Computed values

Compound; Symmetry; System; Functional; Remark; Electron effective mass [m0]
Rb₂BaZnF₆; P4/mmm, No. 123; -; rSCAN; -; 0.56
SnSi5C6; P3m1; +3% uniaxial strain along [11-20]; GFN1-xTB (tight binding); -; 0.78
GeScSbS₄; I4̄m2, No. 119; -; DFT (PBE); doubtful: the gap is so narrow that the bands may be inverted; 0.67
NaLaZr₂O₆; Pmma, No. 51; +3.6% biaxial strain in the (010) plane; r2SCAN meta-GGA; -; 0.80